Computed values

monoclinic CH3F [P2_1/c] (pressurized to 4 GPa) was studied in TASK (remark: doubtful: the cells may differ in a second way, such as a distortion that only some of them made, so their differences needn't come from the stated change), where its reciprocal of the direction-averaged inverse hole effective mass equals 2.247 m_0.
Within r2SCAN+D3(BJ), C16H10ZnN4O2 [P-1] (+2.4% uniaxial strain along [100]) (remark: doubtful) is found to have a reciprocal of the direction-averaged inverse hole effective mass of 3.468 m_0.
cubic Ge2TiSnO6 [Fm-3m] was studied in r2SCAN (remark: doubtful), where its reciprocal of the direction-averaged inverse hole effective mass equals 1.385 m_0.
Within MS-PBEl, tetragonal Hg3SnSe4 [I-42m] (remark: doubtful: the gap is so narrow that the bands may be inverted) is found to have a reciprocal of the direction-averaged inverse hole effective mass of 0.760 m_0.
Within GLLB-SC, Rb2InGaAs2O [Cm] (at 4 GPa) (remark: doubtful) is found to have a reciprocal of the direction-averaged inverse hole effective mass of 0.472 m_0.
orthorhombic Zn3HgCdSe5 [Imm2] was studied in r2SCAN, where its reciprocal of the direction-averaged inverse hole effective mass equals 0.217 m_0.
Within EV93, Cs2LiNF6 [Fm-3m] (at 9 GPa) (remark: doubtful) is found to have a reciprocal of the direction-averaged inverse hole effective mass of 4.011 m_0.
BAl3P3As [P3m1] was studied in PBEsol, where its reciprocal of the direction-averaged inverse hole effective mass equals 0.333 m_0, its Hill shear modulus equals 46.28 GPa, its modulus of elasticity (Hill average) equals 118.5 GPa, its c11 equals 147.2 GPa and its c12 equals 55.94 GPa.